formula; symmetry; case; method; result; measured
hcp Mg; P63/mmc; -; RPBE; "electronic density of states near the Fermi level (within about 0.4 eV) 0.394 states/eV per atom; orientationally averaged unscreened plasma frequency 7.617 eV; free-carrier plasma energy in the ab plane 7.346 eV; ħω_p,c 8.132 eV; mean ρ0 × λ over crystal directions 9.910 10⁻¹⁶ Ω m²; basal-plane resistivity scaling figure of merit (ρ0λ) 10.34 10⁻¹⁶ Ω m²"; -
Al4RhNi3; Im-3m, cubic; -; LDA (VWN); electronic density of states near the Fermi level (within about 0.4 eV) 0.497 states/eV per atom; -
ordered Zr0.5Ti0.5N; P4/mmm, tetragonal; (1+1) SL; r2SCAN; "electronic density of states near the Fermi level (within about 0.4 eV) 0.416 states/eV per atom; orientationally averaged unscreened plasma frequency 7.758 eV; free-carrier plasma energy in the ab plane 7.754 eV; ħω_p,c 7.766 eV; mean ρ0 × λ over crystal directions 6.412 10⁻¹⁶ Ω m²; basal-plane resistivity scaling figure of merit (ρ0λ) 6.443 10⁻¹⁶ Ω m²"; -
WCr; Pm-3m, cubic; -; LDA; "electronic density of states near the Fermi level (within about 0.4 eV) 0.567 states/eV per atom; ΔE_mix vs. Im-3m Cr and Im-3m W 31.77 meV per atom"; -
hcp Zn; -; -; revPBE; electronic density of states near the Fermi level (within about 0.4 eV) 0.188 states/eV per atom; -
AlB2; P6/mmm, hexagonal; -; PBEsol; "electronic density of states near the Fermi level (within about 0.4 eV) 0.123 states/eV per atom; arithmetic mean of the Voigt and Reuss shear moduli 123.9 GPa; aggregate Young's modulus Y (VRH) 305.0 GPa; elastic modulus C11 563.7 GPa; elastic modulus C12 97.87 GPa; elastic modulus C13 6.62 GPa"; Young's modulus 500 GPa (platelet)
Al2RuCo; P4/mmm, tetragonal; (1+1) SL; LDA; "electronic density of states near the Fermi level (within about 0.4 eV) 0.563 states/eV per atom; orientationally averaged unscreened plasma frequency 5.225 eV; free-carrier plasma energy in the ab plane 5.415 eV; ħω_p,c 4.822 eV; mean ρ0 × λ over crystal directions 9.710 10⁻¹⁶ Ω m²; basal-plane resistivity scaling figure of merit (ρ0λ) 9.448 10⁻¹⁶ Ω m²"; -
CuBe; R-3m, rhombohedral; -; LDA; electronic density of states near the Fermi level (within about 0.4 eV) 0.243 states/eV per atom; -